First-principles data

formula & case & functional & remark & ⁷¹Ga quadrupolar coupling constant C_Q [MHz] & quadrupolar asymmetry \\
\hline
amorphous InGaZnO4 of low density (5.53 g/cm³) & Ga atom (bonded to 5 O; 2.62 Å from the defect) at interstitial H (charge -1; as H on metal; nearest metals Ga at 1.6 Å, Zn at 2.0 Å, Ga at 2.6 Å, Zn at 3.1 Å and In at 3.2 Å) & DFT-r2SCAN & such values missed their lab check; a learned potential made the glass; usually not the lowest form at this charge & 19.7 & 0.36 \\